Calculated properties

At the HSE06-D3(BJ)//r2SCAN+rVV10 level, the reaction O-Ge(OMe)3* + Te(SiMe3)2 → O-Ge(OMe)2(Te(SiMe3))* + SiMe3(OMe) (ligand swap with a co-reactant; following O-H* + Ge(OMe)4 → O-Ge(OMe)3* + MeOH; the grafted Ge is bonded to one O of the surface) on SiO2(101) (α-cristobalite, 4.9 single silanols/nm²) (simulation box cross-sectional area: 1.63 nm2) shows a computed electronic gap of the thin slab model with its surface states prior to the reaction step of 7.11 eV, an energy of the slab's highest occupied state with respect to vacuum prior to reaction of -8.29 eV, a slab LUMO energy relative to vacuum before the reaction step of -1.18 eV, a computed thin-slab band gap including surface states at the transition state of 4.73 eV, a computed thin-slab band gap with surface states for the product surface after any gaseous product has desorbed of 4.64 eV and a slab HOMO energy vs. vacuum after reaction (any gas-phase product removed) of -6.27 eV. According to r2SCAN+rVV10, the etch step (*Ge)(*Si)Ge(OH)2 + H2O(g) + H2O(g) → (*Si)Ge(OH)3 + *GeH + H2O(g) (H2O breaking the Ge-Ge back bond, with a second H2O as the proton's relay; once the site has reacted with 1 H2O) on H/Si0.5Ge0.5(100)-(2×1) at a coverage of one H on each dimer atom (at the Ge that loses its 2.44 Å bond, starting from O at 1.79 and 1.80 Å, Si at 2.40 Å and Ge at 2.44 Å, 1.22 nm² surface cell) (remark: its k-points omit Γ, so the gap may be too wide; one random arrangement of the alloy) has a computed thin-slab bandgap (before the etch step, surface states included) of 1.69 eV, a computed band gap of the thin slab at the transition state, including surface states of 1.57 eV and a computed electronic band gap of the thin slab model at the end of the step, including surface states, with any evolved gas removed of 1.82 eV. According to HSE06-D3(BJ)//r2SCAN+rVV10, the etch step (*N)2(*NH)Si(OH) + H2O(g) + H2O(g) → (*N)(*NH)Si(OH)2 + *NH + H2O(g) (H2O breaking the Si-N back bond (to *N), with a second H2O as the proton's relay) on (0001) face of beta-Si3N4 carrying 6.0 OH and 6.0 NH groups per square nanometer (simulation box with 1.50 nm² in-plane area) (remark: one edge is a state of the slab's back; the surface is metastable, as it has a lower form) has a computed thin-slab bandgap (before the etch step, surface states included) of 5.02 eV, an energy of the highest occupied state of the initial slab, referenced to vacuum of -7.26 eV, a lowest unoccupied level of the slab relative to the vacuum level before reaction of -2.24 eV, a computed electronic band gap of the thin slab model at the end of the step, including surface states, with any evolved gas removed of 5.05 eV, a slab HOMO energy vs. vacuum after reaction, with any gas-phase product removed of -6.91 eV and an E_LUMO − E_vac of the slab (after the step, any gaseous product desorbed) of -1.86 eV. At the HSE06-D3(BJ)//r2SCAN+rVV10 level, the etch step (*Si)2(*SiF)SiF → the surface without it + SiF2(g) (SiF2 leaving, with its neighbour's F; biaxially strained by +2%) on (2×1)-reconstructed Si(100) surface with each dimer atom capped by a single F (simulation box with 1.23 nm² in-plane area) (remark: for the first to leave a perfect terrace; its k-points omit Γ, so the gap may be too wide) shows a computed electronic band gap of the thin slab model at the end of the step, including surface states, with any evolved gas removed of 1.02 eV, a slab HOMO energy vs. vacuum after reaction, with any gas-phase product removed of -6.39 eV and an E_LUMO − E_vac of the slab (after the step, any gaseous product desorbed) of -5.36 eV.